Computed values

Formula, Space group, System, Method, Calculated VBM–CBM gap [eV]
TaSTe, F-43m, on the lattice of HfSTe, AM05, 0.00